Computed values

crystal, symmetry, method, result
TiRb2F8, "C2/m, No. 12", r2SCAN, electron mass parallel to the c-axis 26 m_0; electron effective mass along [010] 35 m_0
Cu7LaO12, "Im-3, No. 204", r2SCAN, rigidity modulus 95.6 GPa; E-modulus 248 GPa; ν 0.30; density 6.65 g/cm3; bulk modulus 202 GPa; universal elastic anisotropy index 0.02
Ga4InMg5, "P4/mmm, No. 123", r2SCAN, Bader volume averaged over Mg sites 6.8 Å3; Bader volume averaged over In sites 36.0 Å3; Bader volume averaged over Ga sites 31.2 Å3
PtCaRa2O6, "Fm-3m, No. 225", r2SCAN, volume per atom 15 Å³ per atom